copper cobalt germanium sulfide (I-42m, No. 121)
functional: r²SCAN
largest atomic moment: 2.25 μB
magnetisation: 0.00 T
lead of parallel spins over the best other order: -28 meV per magnetic atom